Compound, System, Method, Remark, Energy change on adsorption of the intact molecule (negative if bound) [eV]
OH-terminated amorphous SiO2 (4.1 OH nm⁻²), "MoO2Cl2 adsorbed on a full inhibitor layer of HCOOH (bound by HCOOH + OH* → CHO2* + H2O; 4.1 per nm²), surface cell area 1.45 nm²", rev-vdW-DF2//r²SCAN+rVV10, not checked against measurements; one patch of a glass that a learned potential made; the slab has a lower form, -0.74